{"compound": "Ta2CuAl3", "space_group": "P6_3/mmc", "method": "r2SCAN", "enthalpy of formation [eV per atom]": -0.42}
{"compound": "CoSc2SbI2", "space_group": "P3m1", "system": "(01-13) surface, no spin", "method": "r2SCAN+rVV10", "remark": "may be polar", "surface energy σ [J/m2]": 0.70}
{"compound": "NiHfF7", "space_group": "P2/c", "method": "r2SCAN+rVV10", "largest atom-resolved magnetic moment [μ_B]": 2.14, "magnetisation μ0M [T]": 0.00, "E(lowest non-FM order) − E(FM) [meV per magnetic atom]": -40}
{"compound": "(111) Hf12N13 surface", "space_group": "P-1", "method": "r2SCAN", "surface energy σ [J/m2]": 2.02}
{"compound": "CaLuGaO4", "space_group": "Pnma", "method": "HSE06", "calculated direct gap Eg^dir [eV]": 5.17, "D_calc [g/cm^3]": 6.04, "formation energy ΔEcp relative to the most competing phases [meV atom⁻¹]": -10}
{"compound": "PbBiTe4", "space_group": "P-3m1", "method": "r2SCAN+rVV10", "total magnetic moment per atom [μB/atom]": 0.00}
{"compound": "Sr15Ti16SnO48", "space_group": "Fmm2", "system": "start: r²SCAN", "method": "GW (G₀W₀@r2SCAN)", "calculated energy gap [eV]": 3.30}
{"compound": "MoTeSe", "space_group": "P-6m2", "method": "r2SCAN+rVV10", "total magnetic moment per atom [μB/atom]": 0.00}